Calculated properties

Formula & Space group & System & Method & Remark & Result \\
\hline
VCs₂I₃F & Immm, orthorhombic & +1% uniaxial strain along [010] & PET-OMat-S (machine-learned potential) & - & energy relative to the unstrained cell 0.353 meV/atom; uniaxial stress, positive in tension 0.304 GPa \\
In & I4/mmm & +1.5% biaxial strain in the (100) plane & rev-vdW-DF2 & doubtful & energy relative to the unstrained cell 2.574 meV/atom \\
Y2SSe2 & Immm & +1.5% biaxial strain in the (100) plane & DFT-PBEsol & - & energy relative to the unstrained cell 4.257 meV/atom; mean in-plane stress, positive in tension 1.727 GPa \\
Mg₄Na₂Cs₂SbAs₃ & I4mm, tetragonal & -3.6% biaxial strain in the (001) plane, other dimensions held & PET-OMAD-S (machine-learned potential) & - & energy relative to the unstrained cell 16.27 meV/atom; mean in-plane stress, positive in tension -2.619 GPa \\
Na2Li2SnO4 & C2/m & +3% uniaxial strain along [100], other dimensions held & SevenNet-0 (machine-learned potential) & - & energy relative to the unstrained cell 4.092 meV/atom; uniaxial stress, positive in tension 3.399 GPa \\
AuLa₂LiO₂Se₂ & P-4m2, tetragonal & +1.6% biaxial strain in the (001) plane & DFT (r2SCAN) & - & energy relative to the unstrained cell 4.016 meV/atom; mean in-plane stress, positive in tension 2.032 GPa \\
Sr₂Ba₂P₂O & I4/mmm, tetragonal & +2% biaxial strain in the (001) plane, other dimensions held & SevenNet-0+D3(BJ) (machine-learned potential) & - & energy relative to the unstrained cell 7.855 meV/atom; mean in-plane stress, positive in tension 2.213 GPa \\
Be3HgTe4 & P-43m & +1.5% biaxial strain in the (110) plane & DFT (r2SCAN) & - & energy relative to the unstrained cell 3.830 meV/atom; mean in-plane stress, positive in tension 1.575 GPa \\
L12 Fe3Ga & Pm-3m & -2% biaxial strain in the (001) plane & PET-OMat-S (machine-learned potential) & - & energy relative to the unstrained cell 3.790 meV/atom; mean in-plane stress, positive in tension -2.885 GPa \\
Zr₃SSe₅ & P3m1, trigonal & -1% biaxial strain in the (0001) plane & DFT (LDA) & - & energy relative to the unstrained cell 1.689 meV/atom; mean in-plane stress, positive in tension -1.116 GPa \\
zinc-blende HgSe & F-43m & -1% biaxial strain in the (111) plane & DFT-PBEsol & - & energy relative to the unstrained cell 1.545 meV/atom; mean in-plane stress, positive in tension -0.837 GPa \\
rutile PbO₂ & - & +1.5% biaxial strain in the (110) plane & r²SCAN+SOC & - & energy relative to the unstrained cell 7.288 meV/atom; mean in-plane stress, positive in tension 5.339 GPa \\
NiAs-type SnPt & - & +1.6% biaxial strain in the (11-20) plane & PET-OMAD-S (machine-learned potential) & - & energy relative to the unstrained cell 5.751 meV/atom; mean in-plane stress, positive in tension 2.790 GPa \\
ordered Ga₀.₂₅Al₀.₇₅N & Cm, monoclinic & -1.5% biaxial strain in the (001) plane & PET-OMAD-S (machine-learned potential) & - & energy relative to the unstrained cell 5.607 meV/atom; mean in-plane stress, positive in tension -5.736 GPa \\
TiSiC₂ & R3m, rhombohedral & +1% biaxial strain in the (0001) plane & SCAN+rVV10 & - & energy relative to the unstrained cell 2.998 meV/atom; mean in-plane stress, positive in tension 4.067 GPa \\
Mg₃BN₃ & P4/mmm, tetragonal & +3% biaxial strain in the (001) plane & DFT (LDA) & - & energy relative to the unstrained cell 16.27 meV/atom; mean in-plane stress, positive in tension 7.771 GPa \\
Ba₂Te₂SeS & P1, triclinic & +2.4% biaxial strain in the (001) plane & PET-OMat-S (machine-learned potential) & - & energy relative to the unstrained cell 5.429 meV/atom; mean in-plane stress, positive in tension 0.944 GPa \\
tetragonal HfSrO₃ & - & +1.5% biaxial strain in the (110) plane & PET-OMat-S (machine-learned potential) & - & energy relative to the unstrained cell 6.906 meV/atom; mean in-plane stress, positive in tension 5.162 GPa \\
wurtzite CdSe & - & -1.5% biaxial strain in the (11-20) plane, other dimensions held & PET-OMat-S (machine-learned potential) & - & energy relative to the unstrained cell 4.463 meV/atom; mean in-plane stress, positive in tension -1.638 GPa \\
ordered Cd₀.₅Zn₀.₅Se & P-4m2, tetragonal & +2% biaxial strain in the (001) plane & Stillinger-Weber (force field) & - & energy relative to the unstrained cell 6.308 meV/atom; mean in-plane stress, positive in tension 1.966 GPa \\
NbAs₂ & C2/m, monoclinic & -1.5% biaxial strain in the (100) plane & DFT-PBEsol & - & energy relative to the unstrained cell 6.706 meV/atom; mean in-plane stress, positive in tension -4.114 GPa \\
wurtzite BP & - & -3.6% uniaxial strain along [0001] & MACE-MPA-0 (machine-learned potential) & - & energy relative to the unstrained cell 17.06 meV/atom; uniaxial stress, positive in tension -12.98 GPa \\
AlSiCN & P3m1 & +3% biaxial strain in the (11-20) plane & PET-OMAD-S+D3(BJ) (machine-learned potential) & - & energy relative to the unstrained cell 25.70 meV/atom; mean in-plane stress, positive in tension 13.02 GPa \\
chalcopyrite ZnGeAs2 & I-42d & +1.2% biaxial strain in the (001) plane & DFT-PBEsol & - & energy relative to the unstrained cell 2.075 meV/atom; mean in-plane stress, positive in tension 1.212 GPa \\